According to r²SCAN ΔSCF on r²SCAN+rVV10 geometries, a surface Ti atom (bonded to 5 N, and to O of the adsorbate; 0.1 Å above the adsorbate-free surface's top heavy atom) beside intact adsorbed benzaldehyde on bare TiN(100) (coverage 0.86 per nm²) (remark: its lab check passed, but had no case like this) has a Ti 2p3/2 relative binding energy (substrate line set to zero) of 0.73 eV, a Ti 2p3/2 core-level shift excluding final-state screening, relative to the same line of the substrate of 0.78 eV and a Ti 2p3/2 final-state shift vs. the substrate line of -0.05 eV. At the PBEsol ΔSCF on r²SCAN+rVV10 geometries level, a surface Ti atom (bonded to H and 8 Si; level with the adsorbate-free surface's top heavy atom) beside reacted GeH4 (split into GeH3 (on Si and Ti) and H (on Si and Ti)) on clean C54-TiSi₂(001) (surface coverage 0.64 nm⁻²) (remark: its lab check passed, but had no case like this; the thin slab distorts; the surface is metastable, as it has a lower form; other products may be lower) shows a Ti 2p3/2 relative binding energy (substrate line set to zero) of 0.49 eV.